DFT results

bare (10-10) surface of GaN, ordered monolayer of the alcohol C8H18O (R-OH → RO* + H*, R = octyl, H* on a surface anion), molecules packed at 3.04 per nm², 1 to a cell / rev-vdW-DF2 (remark: this kind of calculation missed its lab check; such tilts were far too large) / angle between the chain axis and the surface normal 57 deg
(111) face of bare gold, ordered monolayer of the phosphonic acid C6H6F9O3P (R-PO(OH)2 → RPO3H* + ½ H2, R = 1H,1H,2H,2H-perfluorohexyl), molecules packed at 3.43 per nm², 1 to a cell / rev-vdW-DF2 (remark: this kind of calculation missed its lab check; such tilts were far too large; without the herringbone reconstruction) / angle between the chain axis and the surface normal 41 deg
(110) face of bare niobium, ordered monolayer of the thiol C10H5F17S (R-SH → RS* + ½ H2, R = 1H,1H,2H,2H-perfluorodecyl), molecules packed at 3.26 per nm², 1 to a cell / rev-vdW-DF2 (remark: this kind of calculation missed its lab check; such tilts were far too large) / angle between the chain axis and the surface normal 38 deg
(111) face of bare rhodium, ordered monolayer of the alcohol C10H5F17O (R-OH → RO* + ½ H2, R = 1H,1H,2H,2H-perfluorodecyl), molecules packed at 2.3 per nm², 1 to a cell / rev-vdW-DF2 (remark: this kind of calculation missed its lab check; such tilts were far too large) / angle between the chain axis and the surface normal 55 deg
bare Ir(111), ordered monolayer of the thiol C10H5F17S (R-SH → RS* + ½ H2, R = 1H,1H,2H,2H-perfluorodecyl), 2.24 molecules per nm², 1 per cell / rev-vdW-DF2 (remark: this kind of calculation missed its lab check; such tilts were far too large) / angle between the chain axis and the surface normal 57 deg
bare m-HfO2(001) surface, ordered monolayer of the thiol C6H5F9S (R-SH → RS* + H*, R = 1H,1H,2H,2H-perfluorohexyl, H* on a surface anion), molecules packed at 1.9 per nm², 1 to a cell / rev-vdW-DF2 (remark: this kind of calculation missed its lab check; such tilts were far too large; includes a rearrangement of the surface) / angle between the chain axis and the surface normal 70 deg
bare wurtzite ZnO(10-10), ordered monolayer of the phosphonic acid C10H6F17O3P (R-PO(OH)2 → RPO3H* + H*, R = 1H,1H,2H,2H-perfluorodecyl, H* on a surface anion), molecules packed at 1.99 per nm², 1 to a cell / rev-vdW-DF2 (remark: this kind of calculation missed its lab check; such tilts were far too large) / angle between the chain axis and the surface normal 62 deg
bare (110) surface of RuAl, ordered monolayer of the carboxylic acid C13H23F3O2 (R-COOH → RCOO* + ½ H2, R = 12,12,12-trifluorododecyl), molecules packed at 3.99 per nm², 1 to a cell / rev-vdW-DF2 (remark: this kind of calculation missed its lab check; r2SCAN+rVV10's magnetism here may be an artefact; such tilts were far too large) / angle between the chain axis and the surface normal 42 deg
bare RuO2(110), ordered monolayer of the alcohol C8H18O (R-OH → RO* + H*, R = octyl, H* on a surface anion), 2.55 molecules per nm², 1 per cell / rev-vdW-DF2 (remark: this kind of calculation missed its lab check; r2SCAN+rVV10's magnetism here may be an artefact; such tilts were far too large; without spin, though the layer may be magnetic) / angle between the chain axis and the surface normal 63 deg
bare tetragonal W2N(001), of the β-Mo2N type, ordered monolayer of the carboxylic acid C19H38O2 (R-COOH → RCOO* + ½ H2, R = octadecyl), 5.46 molecules per nm², 1 per cell / rev-vdW-DF2 (remark: this kind of calculation missed its lab check; such tilts were far too large) / angle between the chain axis and the surface normal 23 deg
bare Pt(111), ordered monolayer of the carboxylic acid C11H5F17O2 (R-COOH → RCOO* + ½ H2, R = 1H,1H,2H,2H-perfluorodecyl), 3 molecules per nm², 1 per cell / rev-vdW-DF2 (remark: this kind of calculation missed its lab check; such tilts were far too large) / angle between the chain axis and the surface normal 47 deg
bare (110) surface of NiAl, ordered monolayer of the amine C18H39N (R-NH2 → RNH2*, R = octadecyl), molecules packed at 4.33 per nm², 1 to a cell / rev-vdW-DF2 (remark: this kind of calculation missed its lab check; such tilts were far too large) / angle between the chain axis and the surface normal 40 deg